{"formula": "amorphous mixed oxide of indium, gallium and zinc in the atomic proportions 2:1:1", "case": "Zn atom (bonded to 4 O; 2.01 Å from the defect) at an O vacancy (charge +2; the missing O was bonded to 2 Ga and 1 Zn; nearest metals Zn at 2.0 Å, Ga at 2.2 Å, Ga at 2.3 Å, Ga at 2.5 Å and Ga at 3.3 Å)", "xc": "LAK on r2SCAN geometries", "remark": "such values missed their lab check; a learned potential made the glass", "quadrupole coupling C_Q of ⁶⁷Zn [MHz]": 25.8}
{"formula": "gas-phase dissociative electron attachment e⁻ + Ge(OH)(OiPr) → Ge(OiPr) + OH⁻", "xc": "r2SCAN-D4//ωB97X-D3(BJ)", "remark": "not checked against measurements", "thermochemical threshold energy at 0 K [eV]": 2.82}
{"formula": "an isolated pair of neutral Mn and Lu atoms", "case": "lowest electronic state found, relative to the separate atoms", "xc": "scalar-relativistic MP2", "remark": "not checked against measurements; less sure, as one determinant describes the pair poorly; far from CCSD(T), as second order isn't enough", "interaction energy (1.6 Å apart) [eV]": 3.384, "interaction energy (1.8 Å apart) [eV]": 0.891}
{"formula": "reactant complex of the gas-phase protolysis MoH2Cp2 + HCOOH → MoH2(HCOO)Cp + CpH", "case": "singlet", "xc": "r2SCAN-D4//ωB97X-D3(BJ)", "remark": "not checked against measurements", "enthalpy at 298 K relative to the separated reactants [kJ/mol]": -39.4}
{"formula": "surface-hydroxylated (0001) α-Al2O3 (areal density of bridging OH = 15.3 nm⁻²)", "case": "Ru atom (in C8H8O2Ru; bonded to 6 C, and to O of the surface) of the adsorbed product of the step Ru(chd)(CO)3 → Ru(chd)(CO)2* + CO (chd = 1,3-cyclohexadiene), coverage 0.73 per nm²", "xc": "HSE06 ΔSCF on r2SCAN+rVV10 geometries", "remark": "its lab check passed, but had no case like this; its calibration, in a metal, may not carry over; the product may have lower forms; less sure for a transition metal in a compound", "core-level Ru 3d5/2 binding energy (from the vacuum level of the adsorbate-free surface, calibrated to one measured line) [eV]": 285.40}
{"formula": "Ge–Si bond cleavage in Ge(SiH3)(OH)2-SiH3 (a cluster model of SiGe) by H3PO4 in aqueous solution", "case": "3 further explicit waters, etchant at 1 mol/L, direct path with no adduct", "xc": "LC-ωPBE-D3(BJ)/SMD//B3LYP-D4", "remark": "this method missed its lab check; ωB97M-V's barriers for Ge and SiGe are far above those from measured etch rates", "Gibbs energy barrier at 25 °C (largest rise from the reactants or any minimum reached first) [kJ/mol]": 169.0, "log10 of the Eyring rate per bond in s⁻¹ (25 °C, 1 mol/L of etchant)": -16.8}
{"formula": "substrate-free 1L 2H-MoTe2 with one Ti adatom", "xc": "HSE06", "remark": "the same atoms are lower as another defect; such sites, shapes and spins missed their lab check", "height of the Ti atom above the sheet's outer atomic plane (charge +1) [Å]": 1.91, "Bader charge of the Ti atom (charge +1) [e]": 0.92, "distance from the Ti atom to its nearest neighbour, Te (charge 0) [Å]": 2.70, "height of the Ti atom above the sheet's outer atomic plane (charge 0) [Å]": 1.65, "Bader charge of the Ti atom (charge 0) [e]": 0.97, "distance from the Ti atom to its nearest neighbour, Te (charge -1) [Å]": 2.69}
{"formula": "a free-standing (100) film of 6 cation layers cut from polar orthorhombic (Pca21) ZrO2", "case": "polar axis c, with 1 H2O taken up on each face per 26 Å² cell", "xc": "HSE06 on r2SCAN+rVV10 geometries", "remark": "not checked against measurements; sensitive to the arrangement of H; the k-mesh can miss a band edge", "ionisation energy (mean of both faces) [eV]": 7.90, "electron affinity (mean of both faces) [eV]": 2.32, "calculated band gap (counting any surface states) [eV]": 5.58}
{"formula": "O vacancy in amorphous In–Zn–O with a cation ratio In:Zn of 2:1", "case": "168-atom sample no. 6, Fermi level at the conduction band minimum, against ½O2", "xc": "DD-PBE0", "remark": "a learned potential made the glass; not checked against measurements", "lowest formation energy plus long-range migration barrier (charge +2) [eV]": 3.08}
{"formula": "polar orthorhombic (Pca21) Hf0.5Zr0.5O2 with Sc on 6.25% of the cation sites and Ta on 6.25% of the cation sites", "case": "stress-free, one quasi-random Hf14Zr14Sc2Ta2O64 cell", "xc": "PBEsol", "remark": "not checked against measurements", "mean optical permittivity": 5.38}
{"formula": "amorphous MoO3, OH coverage 4.1 nm⁻² (native MoOx model)", "case": "reaction O-H* + Hf(NMe2)4 → O-Hf(NMe2)3* + HNMe2 (Hf(NMe2)4 = tetrakis(dimethylamido)hafnium) at a full inhibitor layer of ethanol (bound by EtOH + OH* → C2H5O* + H2O; 3.4 per nm²), 1.46 nm² cell, gas at 10 Pa", "xc": "transition-state theory on r2SCAN+rVV10", "remark": "not checked against measurements; from a constrained structure, not a true saddle; may be too low, as electrons probably enter the slab's coarsely sampled conduction band; one patch of a glass that a learned potential made; with estimated vibrations", "log10 of the prefactor of the reaction from the adsorbed state in s⁻¹ (250 °C)": 13.1, "log10 of the rate constant of the reaction from the adsorbed state in s⁻¹ (250 °C)": 4.6}
{"formula": "cadmoselite (CdSe)", "case": "Cd-site Sb (Sb_Cd)", "xc": "DD-RSH-CAM", "remark": "spin-orbit coupling matters here, and is left out; a charge may not be stable", "transition level above valence band (+3/+2) [eV]": 0.21, "transition level below conduction band (+3/+2) [eV]": 1.90}
{"formula": "amorphous HfO2 bearing 6.7 OH per nm², with adsorbed HCl", "case": "coverage 0.84 per nm², reacted: split into Cl (on Hf) and H (on O), 1 Cl-H bond opened", "xc": "rev-vdW-DF2//r2SCAN+rVV10", "remark": "not checked against measurements; one small patch, and a learned potential made the glass; other products may be lower", "reactive adsorption energy from the gas (negative if exothermic) [eV]": -1.44}
{"formula": "clean TiN(100)", "case": "C atom (bonded to H and 2 C) of intact adsorbed hexafluoroacetylacetone (enol), coverage 0.86 per nm²", "xc": "PBEsol ΔSCF on r2SCAN+rVV10 geometries", "remark": "not checked against measurements; at best metastable, as a reacted form is lower", "core-level C 1s binding-energy shift (relative to C bonded to H and 2 C in gaseous Hhfac, after adding the adsorbate-free surface's work function) [eV]": -4.06}
{"formula": "Al(CH3CH(CH2)CH3)F* → AlF* + CH3CH(CH2)CH3* on the Al/Rh-terminated RhAl(110) surface", "xc": "rev-vdW-DF2", "remark": "this method missed its lab check", "activation barrier from the adsorbed reactant [eV]": 0.52}
{"formula": "3-atom Ti cluster on the bare TiC(100) surface", "case": "unreacted with the surface", "xc": "PBEsol", "remark": "the same calculation in r2SCAN+rVV10 missed its lab check", "energy of the heaped or upright form less the flat-lying form [eV]": 3.07}